Simulation summary

[TM] ordered InP0.2As0.4Sb0.4 (space group I-4m2), (1 0 0) surface, 8.8 Å thin film (remark: doubtful: it includes the strain energy of another functional's geometry): surface formation energy = 0.5 J/m²
[r2SCAN] TiRu5Al4 intermetallic (space group P4/mmm), (1 1 0) surface, 4.2 Å thin film: surface formation energy = 2.6 J/m²
[HSE06] Y5ScAl4 intermetallic (space group P4/mmm), (1 1 0) surface, 5.0 Å thin film (remark: doubtful: it includes the strain energy of another functional's geometry): surface formation energy = 1.1 J/m²
[r2SCAN] Ti2IrGe2 (space group P4/mnc), (100) surface, 12.8 Å film: surface formation energy = 1.6 J/m²
[SCAN+rVV10] strontium magnesium antimonide (Sr2MgSb2) (space group Cmc21), (1 0 0) surface, 9.5 Å thin film (remark: doubtful: it includes the strain energy of another functional's geometry): surface formation energy = 0.9 J/m²
[HSE06] BaZrIr (space group P4/nmm), (100) surface, 14.0 Å film (remark: doubtful: it includes the strain energy of another functional's geometry): surface formation energy = 1.0 J/m²
[r2SCAN] Ti4AuIn3 intermetallic (space group P4/mmm), (1 1 0) surface, 8.3 Å thin film: surface formation energy = 1.4 J/m²
[HSE12+SOC] ordered GeS0.4Se0.4Te0.2 (space group R3m), (11-20) surface, 5.9 Å thin film (remark: doubtful: it includes the strain energy of another functional's geometry): surface formation energy = 0.3 J/m²
[r²SCAN+D4] ordered AlP0.5As0.5 (space group R-3m), (11-20) surface, 3.6 Å thin film: surface formation energy = 0.6 J/m²
[r2SCAN] TaNb4CN4 (space group I4mm), (1 1 0) surface, 6.6 Å thin film: surface formation energy = 1.6 J/m²
[MACE-MPA-0 (machine-learned potential)] BaAl2S4 (space group I422), (100) surface, 3.8 Å film: surface formation energy = 0.3 J/m²
[r2SCAN] Cs2Tl3Cl5 (space group C2/m), (100) surface, 13.3 Å film: surface formation energy = 0.2 J/m²
[PBEsol] chromium iron antimonide (CrFeSb4) (space group P2/m), (1 1 0) surface, 11.1 Å thin film: surface formation energy = 1.0 J/m²
[PBEsol] α-Rb2Te (space group Pnma), (010) surface, 8.2 Å film: surface formation energy = 0.2 J/m²
[PET-OMat-S (machine-learned potential)] EuPd3 (space group Pm-3m), (111) surface, 7.1 Å film: surface formation energy = 0.9 J/m²
[HSE06] ZrCd intermetallic (space group P4/nmm), (1 1 0) surface, 6.5 Å thin film (remark: doubtful: it includes the strain energy of another functional's geometry): surface formation energy = 1.5 J/m²